DFT results

At the DFT-PBEsol level, NbV₂MoO₆ in R3 (remark: doubtful: the moment doesn't fit the electron count, so bands are partly filled on this k-mesh) shows a largest spin moment on one atom of 1.592 μB. At the DFT-r2SCAN level, the Nb_Zr defect in AuBe5-type ZrNi₅ (substitution level 1/4) shows a largest spin moment on one atom of 0.539 μB.